Computed values

According to DFT-r2SCAN, Tl2Ni2O3F2 in C2/m has a net magnetic moment μ of 0.00 Bohr magnetons per atom. At the PET-OMat-S (machine-learned potential) level, Ru3Si2 in P-6m2 shows a lowest zone-centre optic mode frequency (negative when imaginary) of -133.8 1/cm. According to DFT-r2SCAN, ThAu in Cmcm has an enthalpy of formation of -0.68 eV/atom. According to rev-vdW-DF2, W2O5 in Cmmm (+1% biaxial strain in the (001) plane) has a mean atomic volume of 13.3 Å³ per atom. At the DFT-r2SCAN level, Cs3NiF5 in P4/mbm shows a net magnetic moment μ of 0.22 Bohr magnetons per atom. At the DFT-PBE level, Ag3CuIn2Sn2 in Pm (+2.4% biaxial strain in the (100) plane) shows a lattice constant a of 5.605 Å, a b lattice parameter of 4.510 Å, a lattice parameter c of 6.912 Å, a ρ of 8.123 g/cm3, a ⟨dNN⟩ of 2.792 Å and a minimum first-shell coordination distance d_min of Sn of 2.763 Å. According to PET-MAD-S 1.6+D3(BJ) (machine-learned potential), Y2Ga2AlInN6 in P1 (+0.8% biaxial strain in the (001) plane) has a mean atomic volume of 13.7 Å³ per atom. Experiment gives NiF2 (P42/mnm) an ordered moment of 2 μB (tetragonal, for Ni, 23 K). At the mBJ level, rutile NiF2 shows a largest single-site spin moment (m_max) of 1.859 Bohr magnetons. At the HSE06@PBE level, W2MoO9 in Cmmm (+2% biaxial strain in the (001) plane, other dimensions held) shows a calculated band gap of 1.83 eV. At the DFT-r2SCAN level, Ag3Au2InSn2 in Pm (-2.4% uniaxial strain along [001], other dimensions held) shows a calculated band gap of 0.00 eV. At the DFT-PBE level, Cs2NaInCl6 in Fm-3m (+1.6% biaxial strain in the (001) plane, other dimensions held) (remark: doubtful) shows a directionally averaged hole effective mass (harmonic mean) of 1.740 m₀. According to HSE06@PBE, Sn3GeO8 in P2 (+2% uniaxial strain along [010]) has a calculated band gap of 2.95 eV. According to DFT-PBEsol, Sc in R-3m (-1% biaxial strain in the (0001) plane) has an electronic DOS in a window of about ±0.2 eV centered on the Fermi energy of 1.827 states/eV per atom, a Fermi-surface average of vF of 2.055 10⁵ m/s, a strain energy per atom of 1.917 meV/atom and a half-trace of the in-plane stress tensor (compression negative) of -1.224 GPa. According to DFT-PBEsol, NiCd4 in I4/mmm (remark: doubtful: the cell is unstable against strain in DFT) has a C11 of 66.71 GPa, a C12 of 57.76 GPa, a C13 of 45.35 GPa, a C33 of 111.2 GPa and a C44 of -18.18 GPa. At the PET-MAD-S 1.6 (machine-learned potential) level, Al2PAs in P-4m2 (+1.8% shear strain between [100] and [001]) shows a lowest zone-centre optic mode frequency (negative when imaginary) of 127.6 1/cm. According to DFT-PBE, ScIn2AlN4 in P4mm (+2.4% uniaxial strain along [110]) has a strain energy per atom of 3.947 meV/atom and a uniaxial stress (tension positive) of 4.471 GPa. At the RPBE level, Ga2AlSb3 in P3m1 (remark: doubtful: it includes the strain energy of another functional's geometry) shows an enthalpy of formation of -0.19 eV/atom. According to HSE06@PBE, Ag2GaAlO4 in C2/m (on the lattice of Na2GaAlO4) has a calculated smallest valence-to-conduction band gap at the same k-point of 2.858 eV. At the WC level, AlAgO3 in Pm-3m shows an electronic DOS in a window of about ±0.2 eV centered on the Fermi energy of 0.236 states/eV per atom. According to DFT (LDA), Ti2NbCu3 in P3m1 has a mean atomic volume of 13.7 Å³ per atom. Experimentally, unstrained AlP (F-43m) has an electronic permittivity of 7.54 and a refractive index of 3.03 (near band-gap wavelength). At the DFT-PBEsol level, wurtzite AlP (+2% uniaxial strain along [1-100]) shows a lowest zone-centre optic mode frequency (negative when imaginary) of 98.66 1/cm, an average ε∞ of 8.410 and a zero-frequency electronic refractive index (directional average) of 2.900. At the DFT-PBE level, Sc3In2N5 in R-3m (+1.5% biaxial strain in the (0001) plane) shows a mean atomic volume of 12.4 Å³ per atom. At the PET-OMat-S (machine-learned potential) level, Hf2WNbO8 in Cmmm (remark: without LO-TO splitting) shows a highest phonon wavenumber at q = 0 (without LO–TO splitting) of 771 1/cm. According to r²SCAN+rVV10, SrPbRu2O6 in I-42m has an electronic DOS in a window of about ±0.2 eV centered on the Fermi energy of 0.295 states/eV per atom, a near-EF spin polarization of -72.81 % and a largest single-site spin moment (m_max) of 1.404 Bohr magnetons.